DFT results

Task: estimate the r²SCAN+rVV10 result for C2/c Y2SiO5(11-1) on Fm-3m Pd(111) (remark: this method missed its lab check).
Answer: out-of-plane high-frequency dielectric constant of the film 3.34

Q: What does r²SCAN+rVV10 give for CaZrO3(010) on Au(100) (remark: this method missed its lab check)?
A: The out-of-plane high-frequency dielectric constant of the film is 4.23.

Task: estimate the r²SCAN+rVV10 result for P21/c La2Si2O7(011) on monolayer WS2 (remark: this method missed its lab check).
Answer: out-of-plane high-frequency dielectric constant of the film 3.26

Task: estimate the r²SCAN+rVV10 result for Pnma YAlO3(001) on Im-3m W(110) (remark: this method missed its lab check).
Answer: out-of-plane high-frequency dielectric constant of the film 3.94

Q: What does r²SCAN+rVV10 give for Pnma SrHfO3(010) on Pm-3m RuAl(100) (remark: this method missed its lab check)?
A: The out-of-plane high-frequency dielectric constant of the film is 4.09.

Q: What does r²SCAN+rVV10 give for P63/mmc BN(0001) on monolayer HfSe2 (remark: this method missed its lab check)?
A: The out-of-plane high-frequency dielectric constant of the film is 2.73.

Q: What does r²SCAN+rVV10 give for Pca21 ZrO2(110) on Im-3m Fe(110) (remark: this method missed its lab check)?
A: The out-of-plane high-frequency dielectric constant of the film is 5.12.

Task: estimate the r²SCAN+rVV10 result for MgO(100) on VN(100) (remark: carriers leaked into the film; this method missed its lab check).
Answer: out-of-plane high-frequency dielectric constant of the film 3.02

Q: What does r²SCAN+rVV10 give for Aea2 Si2CN4(100) on P4/mmm TiAl(101) (remark: this method missed its lab check)?
A: The out-of-plane high-frequency dielectric constant of the film is 2.89.

Q: What does r²SCAN+rVV10 give for ferroelectric orthorhombic ZrO2(100) on Ta(100) (remark: this method missed its lab check)?
A: The out-of-plane high-frequency dielectric constant of the film is 4.91.

Q: What does r²SCAN+rVV10 give for Pnma LaScO3(100) on P-6m2 WC(10-10) (remark: this method missed its lab check)?
A: The out-of-plane high-frequency dielectric constant of the film is 4.65.

Task: estimate the r²SCAN+rVV10 result for Fm-3m ZrO2(110), distorted by relaxation, on Fm-3m TiN(100) (remark: this method missed its lab check).
Answer: out-of-plane high-frequency dielectric constant of the film 5.32